DFT results

When Rh(111)-supported Pt6 cluster (lowest total energy among the structures sampled, no cluster-surface reaction) is calculated with RPBE (remark: the same calculation in r2SCAN+rVV10 missed its lab check; a larger cell may hold a lower, longer shape), the Eb = [n E_adatom/slab − E_cluster/slab − (n − 1) E_slab]/n is 0.50 eV, the energy cost of splitting off one atom as an isolated adatom is 1.00 eV, the energy per atom above the bulk-metal reference is 0.28 eV, the binding energy per atom relative to free atoms (positive = bound) is 4.55 eV, the dissociation energy into adsorbed 4-atom and 2-atom clusters is 1.40 eV and the dissociation energy into adsorbed 3-atom and 3-atom clusters is 0.95 eV.
We ran HSE06+D3(BJ)//r²SCAN+rVV10 on a supported Sb_4 cluster on bare MgO(100) (lowest total energy among the structures sampled, no cluster-surface reaction) (remark: the same calculation in r2SCAN+rVV10 missed its lab check) and found that its Eb = [n E_adatom/slab − E_cluster/slab − (n − 1) E_slab]/n is 1.72 eV, its binding energy per atom relative to free atoms (positive = bound) is 2.61 eV and its dissociation energy into adsorbed 2-atom and 2-atom clusters is 2.61 eV.
We ran r²SCAN+rVV10 on Pt 2-atom cluster supported on TiN(111) with a complete F layer occupying the next layer of N sites (lowest-energy configuration found, surface reaction allowed) (remark: this method missed its lab check; may include a change of the surface itself; it reacts with the surface, and a lower structure may well be missing; an idealized termination) and found that its Eb = [n E_adatom/slab − E_cluster/slab − (n − 1) E_slab]/n is 0.49 eV.
We ran HSE06+D3(BJ)//r²SCAN+rVV10 on monolayer MoTe2 with an adsorbed Mo_2 cluster (lowest total energy among the structures sampled, no cluster-surface reaction) (remark: the same calculation in r2SCAN+rVV10 missed its lab check; an atom lies within the surface; the cluster lies on the sheet's other side; rests on an intact structure that is metastable against reacting with the surface) and found that its Eb = [n E_adatom/slab − E_cluster/slab − (n − 1) E_slab]/n is -1.25 eV and its energy cost of splitting off one atom as an isolated adatom is -2.50 eV.
We ran PBEsol on Bi cluster with 2 atoms on a free-standing MoS2 single layer containing V_S at one in 16 top S sites (lowest total energy among the structures sampled, no cluster-surface reaction) (remark: the same calculation in r2SCAN+rVV10 missed its lab check; each separated part has a vacancy of its own; the flat form isn't level) and found that its Eb = [n E_adatom/slab − E_cluster/slab − (n − 1) E_slab]/n is -0.99 eV and its energy cost of splitting off one atom as an isolated adatom is -1.98 eV.
When a 2-atom Sn cluster on monolayer 1T-HfS2 (lowest form found, unreacted with the surface) is calculated with HSE06+D3(BJ)//r²SCAN+rVV10 (remark: the same calculation in r2SCAN+rVV10 missed its lab check; the program warned about an electronic state), the Eb = [n E_adatom/slab − E_cluster/slab − (n − 1) E_slab]/n is 0.26 eV, the energy cost of splitting off one atom as an isolated adatom is 0.52 eV and the binding energy per atom relative to free atoms (positive = bound) is 2.19 eV.
We ran HSE06+D3(BJ)//r²SCAN+rVV10 on Nb_6 cluster on α-cristobalite SiO2(101) with 4.9 single silanols per nm² (lowest total energy among the structures sampled, no cluster-surface reaction) (remark: the same calculation in r2SCAN+rVV10 missed its lab check; rests on an intact structure that is metastable against reacting with the surface) and found that its Eb = [n E_adatom/slab − E_cluster/slab − (n − 1) E_slab]/n is 2.96 eV, its binding energy per atom relative to free atoms (positive = bound) is 4.02 eV and its dissociation energy into adsorbed 4-atom and 2-atom clusters is 5.17 eV.
When a 3-atom Nb cluster on graphene (lowest form found, unreacted with the surface) is calculated with rev-vdW-DF2 (remark: the same calculation in r2SCAN+rVV10 missed its lab check), the Eb = [n E_adatom/slab − E_cluster/slab − (n − 1) E_slab]/n is 2.54 eV, the energy cost of splitting off one atom as an isolated adatom is 4.44 eV and the energy per atom above the bulk-metal reference is 3.13 eV.
When Mg_3 on clean Si(100)-p(2×2) with buckled dimers (lowest total energy among the structures sampled, no cluster-surface reaction) is calculated with r²SCAN+rVV10 (remark: this method missed its lab check; may include a change of the surface itself), the Eb = [n E_adatom/slab − E_cluster/slab − (n − 1) E_slab]/n is -0.17 eV and the energy cost of splitting off one atom as an isolated adatom is -0.36 eV.
We ran PBEsol on a 4-atom Mo cluster on hydroxylated monoclinic HfO2(-111), with 2.3 terminal OH and 2.3 bridging OH per nm² (lowest form found, unreacted with the surface) (remark: the same calculation in r2SCAN+rVV10 missed its lab check; the intact adatom is only metastable; rests on an intact structure that is metastable against reacting with the surface; a cluster reacted with the surface in this method) and found that its Eb = [n E_adatom/slab − E_cluster/slab − (n − 1) E_slab]/n is 2.33 eV.
We ran r²SCAN+rVV10 on a 3-atom zinc cluster on the bare (110) surface of rutile TiO2 (lowest total energy among the structures sampled, no cluster-surface reaction) (remark: this method missed its lab check; depends on the slab's thickness; the flat form isn't level) and found that its Eb = [n E_adatom/slab − E_cluster/slab − (n − 1) E_slab]/n is 0.72 eV, its energy cost of splitting off one atom as an isolated adatom is 1.14 eV, its energy per atom above the bulk-metal reference is 0.58 eV and its binding energy per atom relative to free atoms (positive = bound) is 1.11 eV.
We ran HSE06+D3(BJ)//r²SCAN+rVV10 on 6-atom Fe nanocluster on adsorbate-free beta-Si3N4(0001) (lowest total energy among the structures sampled, no cluster-surface reaction) (remark: the same calculation in r2SCAN+rVV10 missed its lab check; the program warned about an electronic state; its magnetic state differs between methods; the surface is metastable, as it has a lower form; the flat form isn't level) and found that its Eb = [n E_adatom/slab − E_cluster/slab − (n − 1) E_slab]/n is -0.46 eV, its binding energy per atom relative to free atoms (positive = bound) is 3.90 eV and its dissociation energy into adsorbed 4-atom and 2-atom clusters is -1.00 eV.